DFT results

According to sX-LDA, La$_{4}$AuAg$_{2}$Ga (No. 166) has a calculated band gap of 0.0 eV.
According to r2SCAN+rVV10, Al on the In site in Ba$_{2}$AuInO$_{4}$ (No. 123) (1 in 4) has a substitution energy of -3.7 eV.
At the r2SCAN meta-GGA level, VTaO$_{4}$ (No. 109) shows a largest spin moment on one atom of 1.621 μB.
At the r2SCAN meta-GGA level, a neutral Al-site vacancy (site 2 of 3) in TiRu$_{6}$Al$_{5}$ (No. 139) (24-atom cell, from the pure elements) shows a formation energy of 4.6 eV.
At the HSE06 hybrid DFT level, a 2D slab of TlCdFBr$_{2}$ (No. 11) (2 layers) shows a calculated smallest direct gap of 4.256 eV.
According to DFT (PBEsol), CdHgSeTe (No. 8) has a lattice constant a of 7.738 Å, a lattice constant b of 4.474 Å, a lattice constant c of 14.80 Å, a density of 6.841 g/cm³, a mean distance to the nearest neighbour of 2.705 Å and a mean distance from Hg to its 4 nearest neighbours of 2.712 Å.
At the mBEEF level, an In$_{6}$GaSn$_{2}$(100) slab (No. 12) (12.4 Å film) (remark: doubtful) shows a density of states within about 0.2 eV of the Fermi level of 0.451 states/eV per atom.
At the r2SCAN meta-GGA level, Si on the Ge site (5-fold site) in Ca$_{2}$Ir$_{4}$ZnGe$_{3}$ (No. 21) (1 in 9) shows a lattice constant a of 5.895 Å, a lattice constant b of 5.897 Å, a lattice constant c of 10.19 Å, a mean distance from the doped site to its 5 nearest neighbours of 2.387 Å and a change in volume per atom of -0.631 %.
According to SevenNet-l3i5 (machine-learned potential), Ta$_{7}$BiGa$_{4}$C$_{4}$ (No. 187) (middle pair) has an interaction energy of the pair (negative for attraction) of -0.493 eV.
At the r2SCAN meta-GGA level, BaCaCdAsBi (No. 36) shows a volume of 32 Å³ per atom.
At the WC level, a Ba$_{2}$ScO$_{4}$(100) slab (No. 139) (10.3 Å film) shows a density of states within about 0.2 eV of the Fermi level of 1.137 states/eV per atom.
According to HSE06 hybrid DFT, Y on the Sr site (6-fold site) in Sr$_{2}$MoO$_{5}$ (No. 12) (1 in 8) has a calculated widest gap near the Fermi level of 2.146 eV, a calculated gap between filled and empty levels of 1.905 eV, a net spin moment of the cell of 1 μB and a largest spin moment on one atom of 0.460 μB.
According to SCAN, neutral Ar in an interstitial position in LiRhSe$_{2}$ (No. 164) (36-atom cell) (remark: doubtful) has a refractive index at 589 nm of 3.784 and an extinction coefficient at 193 nm of 1.598.
At the r2SCAN meta-GGA level, the (11-20) surface of CdInPSe (R3m) (4.2 Å film) shows an ionization potential of 5.8 eV.
At the DD-RSH-CAM level, Ru on the Sn site in kesterite Cu$_{2}$ZnSnS$_{4}$ (1 in 4) shows a calculated widest gap near the Fermi level of 1.591 eV and a calculated gap between filled and empty levels of 1.591 eV.
According to PET-OMat-S (machine-learned potential), Co$_{2}$AlGe$_{2}$ (No. 164) has a formation energy of -0.3 eV per atom.